First-principles data

The (110) facet of Y-Pd-Cu compound Y3PdCu2 (P4/mmm) (slab thickness = 9.7 Å) was studied in WC (remark: doubtful: it includes the strain energy of another functional's geometry), where its surface energy σ equals 1.16 J/m².
Within rVV10, a neutral vacant bismuth site (6-fold site) in ikunolite (Bi4S3) (28-atom supercell) is found to have a density of states within about 0.4 eV of the Fermi energy of 0.330 states/eV per atom.